- gas-phase dissociation SiHMe2⁻ → SiMe2⁻ + H: ωB97M-V//ωB97X-D3(BJ) (remark: not checked against measurements) dissociation energy (T = 0 K) 3.35 eV
- bimolecular gas-phase exchange TiCl4 + AlI3 → TiCl3I + AlClI2: PBE0-D3(BJ)//ωB97X-D3(BJ) (remark: not checked against measurements) Δ_rH(298 K) 1.9 kJ mol⁻¹
- gas-phase reaction AlH2(NiPr2) → AlH2 + NiPr2: a collision-limit estimate on CCSD(T)//PBE0-D3(BJ) (remark: not checked against measurements) log10 k_∞ (s⁻¹), upper bound, 200 °C -24.1, log10 k_∞ (s⁻¹), upper bound, 300 °C -16.6, log10 k_∞ (s⁻¹), upper bound, 400 °C -11.3
- antiparallel SnS2 homobilayer with the stacking sequence AbC AcB, biaxial strain of -2%, stacking sequence read from the bottom up, capital letters denote anions: optB86b-vdW (remark: not checked against measurements; sensitive to the choice of valence shells) interlayer distance between facing atomic planes 2.994 Å
- Si(100)-(2×1) surface with every surface dimer terminated by one Br per atom, etch step (*Si)2(*SiBr)SiBr + HBr(g) → (*Si)2SiBr2 + *SiHBr (HBr breaking the Si-Si dimer bond), surface unit cell of 1.18 nm²: r²SCAN+rVV10 silicon-bromine distance in the transition-state geometry, for the bond that forms 3.26 Å, silicon-hydrogen distance in the transition-state geometry, for the bond that forms 1.74 Å, Br-H separation at the saddle point (bond broken in the reaction) 1.99 Å, r‡(Si-Si), bond cleaved in the reaction 2.91 Å, lower bound on the magnitude of the transition-state imaginary frequency 536 cm-1
- cubic BAs [F-43m], Na on B's site: hybrid DFT (HSE06) (remark: not converged with the cell's size) zero-phonon line (ZPL) for hole capture at q = -1 1.04 eV, reorganisation energy λ for hole capture by a centre of charge -1 0.35 eV, mean phonon energy ħω for hole capture at q = -1 39 meV, classical nonradiative hole-trapping barrier (defect charge -1 before capture) 0.34 eV, PL band maximum ħω_max for radiative capture of a VBM hole in charge state -1 0.69 eV, 300 K emission peak width (FWHM) for capture of a VBM hole by the -1 charge state 0.34 eV
- BHF2/Ru(0001): detailed balance with unit sticking on r²SCAN+rVV10//rev-vdW-DF2 (remark: the same calculation in rev-vdW-DF2 missed its lab check on binding energies) base-10 logarithm of the desorption rate constant in s⁻¹ at 200 °C 2.2, base-10 logarithm of the desorption rate constant in s⁻¹ at 300 °C 4.6, base-10 logarithm of the desorption rate constant in s⁻¹ at 400 °C 6.2
- gaseous Al(CH3CH(CH2)CH3)2(MeCp), 10 Pa in 100 Pa of N2: unimolecular rate theory on ωB97M(2)//PBE0-D3(BJ) (remark: the same calculation in ωB97M-V missed its lab check on main-group rates) log10 k_uni (k_uni in s⁻¹, summed over all one-step decomposition channels) at 100 °C -7.4, log10 k_uni (k_uni in s⁻¹, summed over all one-step decomposition channels) at 200 °C -3.1, log10 k_uni (k_uni in s⁻¹, summed over all one-step decomposition channels) at 300 °C -0.3, log10 k_uni (k_uni in s⁻¹, summed over all one-step decomposition channels) at 400 °C 1.7, T_dec (total one-step unimolecular decomposition rate = 0.01 s⁻¹) 235 °C
- InGaZnO4 in the amorphous phase, O atom (bonded to 1 In, 2 Ga and 1 Zn; 2.88 Å from the defect) at an O vacancy holding one H (charge +1; as H on metal; the missing O was bonded to 2 In, 1 Ga and 1 Zn; nearest metals In at 2.0 Å, Zn at 2.1 Å, Ga at 2.2 Å, In at 2.8 Å and Zn at 3.2 Å): DFT (r2SCAN) (remark: not checked against measurements; a learned potential made the glass; without the cell's charged background, about 0.2 eV higher per unit of positive charge; with the core hole its sign may differ) initial-state ΔBE(O 1s) vs. the O mean in the defect-free film 0.13 eV, change in the atom's initial-state O 1s binding energy on introducing the defect 0.24 eV
- AlMeCl2 adsorbed on bare cubic TaN(100), distorted, coverage 0.65 × 10¹⁴ cm⁻², molecular state: vdW-DF2 (remark: the thin slab distorts; the surface is metastable, as it has a lower form) shortest Al(adsorbate)-N(surface) bond length 1.88 Å
- amorphous In-Ga oxide (In:Ga = 1:1), Ga atom (bonded to 4 O; 2.80 Å from the defect) at interstitial H (charge -1; as a hydroxyl; nearest metals In at 2.4 Å, In at 2.5 Å, Ga at 2.8 Å, In at 2.9 Å and In at 3.0 Å): HSE06 on r²SCAN geometries (remark: such values missed their lab check; a learned potential made the glass; it may ionize in a larger cell; metals trap two of the electrons, and in HSE06 such forms are almost never as stable as charge +1; includes a lasting rearrangement of the glass) ⁷¹Ga C_Q -12.9 MHz
- hafnium zirconate [Pc], substitutional fluorine on the oxygen site next to substitutional nitrogen on the oxygen site (FO–NO), polar o-phase, (001) planes alternately Hf and Zr, q = -2, on two O sites, one with 2 Zr neighbors at 2.04–2.16 Å and 1 Hf at 2.13 Å, the other with 2 Hf at 2.12–2.24 Å and 2 Zr at 2.15–2.26 Å: DFT (r2SCAN) Q_Zr (Bader, single atom at r = 1.7 Å from the defect centre) 2.48 e, Q_Hf (Bader, single atom at r = 2.4 Å from the defect centre) 2.61 e, Q_O (Bader, single atom at r = 2.4 Å from the defect centre) -1.32 e, Q_O (Bader, single atom at r = 2.7 Å from the defect centre) -1.36 e, ⟨q_Bader⟩ over 2 O atoms at 3.0 Å from the defect centre -1.34 e, Q_Hf (Bader, single atom at r = 3.0 Å from the defect centre) 2.65 e
- wurtzite AlN with Zn on 8.33% of the cation sites and Si on 8.33% of the cation sites, (0001) film at +2% biaxial strain, one quasi-random Al40Zn4Si4N48 cell: r²SCAN+rVV10 (remark: not checked against measurements) piezoelectrically stiffened longitudinal sound velocity along the c axis 10.23 km s⁻¹
- amorphous SiO2 with 4.1 OH/nm², band of the O-H stretch of OH bonded to Si (2 modes per cell) at the reacting site after the step O-H* + O-HfCl3* → (O)2HfCl2* + HCl (earlier: HfCl4 binds at O-H and loses Cl as HCl), 1.5 nm² supercell: r²SCAN+rVV10 (remark: one small patch, and a learned potential made the glass; the product may have lower forms) mean bond distance of the stretching bonds 0.961 Å, axial component of the bond's Cartesian interatomic force constant 50.4 eV/Å²
- wurtzite Al0.75Sc0.25N carrying Si on the cation sublattice at 4.17% site occupancy and C on the anion sublattice at 4.17% site occupancy, stress-free, Al34Sc12Si2C2N46 SQS supercell, one configuration, monodomain: DFT-PBEsol (remark: not checked against measurements) piezoelectric stress coefficient e33 2.54 C/m2, piezoelectric stress coefficient e31 -0.77 C/m2, piezoelectric stress coefficient e15 -0.26 C/m2, effective piezoelectric stress coefficient e31,f of a clamped film -2.26 C/m2
- adsorbed layer of SiH on Si-terminated CoSi2(111), 1.12 nm² surface supercell: RPBE//rev-vdW-DF2 (remark: not checked against measurements) adlayer formation energy per adsorbate at 10.8/nm², with gaseous SiH4 and H2 as reference states -0.15 eV, adlayer formation energy per adsorbate at 13.5/nm², with gaseous SiH4 and H2 as reference states 0.14 eV
- splitting of a free HfFCl3 molecule into neutral HfFCl2 and Cl fragments: r²SCAN-D4//ωB97X-D3(BJ) (remark: not checked against measurements) 0 K bond dissociation energy 5.26 eV
- asymmetric tilt grain boundary in fcc Rh with tilt axis [111], θ = 19.1° and GB planes (-1 5 -4)/(-1 2 -1): DFT (r2SCAN) distance from the center of the largest interstitial hole to the nearest nucleus 2.15 Å
- atomic Cl adsorbed on hydroxylated wurtzite ZnO(0001), with 5.6 bridging OH per nm², areal density of adsorbates: 0.92 nm⁻²: r²SCAN+rVV10 (remark: the program warned about an electronic state; a self-trapped state could be lower; the gap nearly closes, so it's sensitive to the cell and method; the slab has an unscreened polarization field; a bond of the surface opens) maximum harmonic frequency of the adsorbate 293 cm-1
- interstitial oxygen in amorphous indium gallium zinc oxide (In:Ga:Zn = 5:1:3), charge -2, as an oxide ion, with O bonded to Ga at 1.92 Å, Zn at 2.15 Å, In at 2.23 Å, In at 2.38 Å: DFT (r2SCAN) (remark: a learned potential made the glass) harmonic frequency of the defect's highest localized mode with the host clamped 516 cm-1, AIM charge q(O) of that atom -1.33 e
- gas-phase dissociative ionization e⁻ + GeCl2(OtBu) → GeCl2 + OtBu⁺ (rearranged) + 2 e⁻: PBE0-D3(BJ)//ωB97X-D3(BJ) (remark: not checked against measurements) minimum energy thermochemically required for the reaction at 0 K 7.64 eV
- elementary step CCHC(O)CHCC* + * → CCCHCO* + CHC* on Mo(110): r²SCAN+rVV10//rev-vdW-DF2 (remark: not checked against measurements) reaction energy for separately adsorbed reactants and products -0.47 eV
- gas-phase reaction MgF2 + NH3 → MgF(NH2) + HF: PBE0-D3(BJ) (remark: not checked against measurements) ΔH_rxn at 298 K 112.0 kJ mol⁻¹, molar reaction entropy Δ_rS_m at 298 K and 1 bar 12 J/(mol K)
- gas-phase dissociative ionization e⁻ + Mo(EtCp)(CO)2(NO) → Mo(EtCp)(CO)2 + NO⁺ + 2 e⁻: PBE0-D3(BJ)//ωB97X-D3(BJ) (remark: not checked against measurements) minimum energy thermochemically required for the reaction at 0 K 13.02 eV